{"compound": "Rh₄Sc₅Sn", "space_group": "No. 123", "system": "neutral antisite rhodium on the scandium sublattice (Rh_Sc) (site 3 of 3), 40-atom supercell, referenced to the pure elements", "method": "r2SCAN+rVV10", "remark": "doubtful", "E_f [eV]": 1.56}
{"compound": "VNiGe", "space_group": "P21/m", "system": "(001) surface, 13.4 Å film", "method": "TM", "remark": "doubtful: it includes the strain energy of another functional's geometry", "surface energy per unit area [J/m^2]": 2.98}
{"compound": "Hf₃Sb", "space_group": "No. 82", "method": "hybrid DFT (HSE06)", "remark": "doubtful: it includes the strain energy of another functional's geometry", "formation energy [eV per atom]": -0.47}
{"compound": "AsGe₅La₈", "space_group": "No. 82", "system": "neutral lanthanum vacancy (V_La) (site 2 of 2), 28-atom supercell, referenced to the pure elements", "method": "DFT (PBEsol)", "E_f [eV]": 2.85}
{"compound": "tungsten", "space_group": "No. 229", "method": "hybrid DFT (HSE06)", "remark": "doubtful", "mean density of states in a window of roughly ±0.4 eV centred on EF [states/eV per atom]": 0.411}
{"compound": "NSc₂Y(112̄0) surface", "space_group": "No. 166", "system": "slab thickness = 6.5 Å", "method": "DFT (PBEsol)", "surface energy per unit area [J/m^2]": 1.40}
{"compound": "GaO₃Si", "space_group": "No. 162", "method": "HSE06+BSE", "BSE refractive index at 589 nm": 1.879}
{"compound": "Cu₂S₃SeSiZn", "space_group": "No. 40", "method": "DFT (r2SCAN)", "effective mass of electrons [m_0]": 0.21}
{"compound": "CaY2TiP4", "space_group": "P2/m", "method": "hybrid DFT (HSE06)", "mean density of states in a window of roughly ±0.4 eV centred on EF [states/eV per atom]": 0.118}
{"compound": "BaHfS3", "space_group": "R-3c", "system": "(10-10) surface, 6.1 Å film", "method": "vdW-DF-C09", "E_vac − E_CBM [eV]": 3.70}
{"compound": "Au₄Ta", "space_group": "No. 139", "method": "DFT (r2SCAN)", "a [Å]": 2.936, "length of lattice vector c [Å]": 20.27, "calculated density [g/cc]": 18.41, "mean distance to the closest neighbouring atom [Å]": 2.879, "Ta–neighbour distance averaged over the 12 closest atoms [Å]": 2.880}
{"compound": "Pd3AuCu", "space_group": "C2/c", "system": "(001) surface, 4.5 Å film", "method": "BLYP", "theoretical electronic band gap [eV]": 0.00}